| Compound | Symmetry | Case | Method | Remark | γ_surf [J m⁻²] | experiment |
|---|---|---|---|---|---|---|
| Zr2TaC3 | I4/mmm | (001) surface, 6.9 Å film | GGA-PBE | doubtful: it includes the strain energy of another functional's geometry | 1.54 | - |
| B4N2PAs | P3m1, trigonal | (11-20) surface plane, 7.4 Å thick | r²SCAN | doubtful: it includes the strain energy of another functional's geometry | -0.54 | - |
| monoclinic Cu2GeS3 | - | (010) surface plane, 11.1 Å thick | PET-MAD-S 1.6 (machine-learned potential) | - | 0.48 | - |
| VNbO4 | I-4m2 | (100) surface, 3.9 Å film | GGA-PBE | doubtful: it includes the strain energy of another functional's geometry | 0.56 | - |
| PbSnSSe | R3m, rhombohedral | (11-20) surface plane, 4.3 Å thick | LDA | doubtful: it includes the strain energy of another functional's geometry | 0.31 | - |
| wurtzite InP | P63mc | (11-20) surface, 6.3 Å film | GGA-PBE | - | 0.56 | InP (F-43m): surface energy = 0.86 J/m² (single crystal, (110) face, indentation bend fracture) |
| In2AlSb2As | P3m1, trigonal | (11-20) surface plane, 8.9 Å thick | GGA-PBE | doubtful: it includes the strain energy of another functional's geometry | 0.39 | - |
| Mg2HgZnO4 | Amm2, orthorhombic | (010) surface plane, 8.0 Å thick | GGA-PBE | doubtful: the cells may differ in a second way, such as a distortion that only some of them made, so their differences needn't come from the stated change | 1.36 | - |